[PBE0-D3(BJ)] gaseous CoCl2(NH2Me): shortest Co-Cl distance, centre to ligand = 2.142 Å, longest Co-Cl bond length, centre to ligand = 2.155 Å, interatomic distance between the central cobalt atom and the nitrogen atom of the ligand = 2.063 Å, q_IAO of the central Co = 1.18 e, QTAIM atomic charge q(Co) at the central atom = 1.17 e
[PBE0-D3(BJ)] gaseous CoCl2(NMe3): shortest Co-Cl distance, centre to ligand = 2.141 Å, longest Co-Cl bond length, centre to ligand = 2.160 Å, interatomic distance between the central cobalt atom and the nitrogen atom of the ligand = 2.076 Å, q_IAO of the central Co = 1.17 e, QTAIM atomic charge q(Co) at the central atom = 1.16 e
[ωB97X-D3(BJ)] gaseous CoCl2(NHMe2)⁻, triplet, in loosely held pieces, anion of: dichloro(dimethylamine)cobalt: closest Co-Cl distance = 2.175 Å, Co–N distance = 3.653 Å
[ωB97X-D3(BJ)] gaseous CoCl2(NMe3)⁻, triplet, anion of: dichloro(trimethylamine)cobalt: length of the shortest bond between central Co and ligand Cl = 2.241 Å, maximum centre-to-ligand Co–Cl distance = 2.263 Å, Co–N distance = 2.364 Å, Cl–Co–Cl angle = 163 deg, θ_min(Cl–Co–N) = 95 deg, largest angle subtended at Co by Cl and N = 102 deg